Computed values

1. polar orthorhombic (Pca21) HfO₂ with Y on 3.12% of the cation sites and H on 1.56% of the anion sites, zero pressure, one Hf₃₁YO₆₃H SQS: r2SCAN+rVV10 effective coordination number around H 3.0, mean bond length of hydrogen atoms 2.132 Å